First-principles data

Crystal	Symmetry	Method	Average DOS within approximately ±0.4 eV of the Fermi level [states/eV per atom]
ZnCu₄Ge	P-1, No. 2	optPBE-vdW	0.271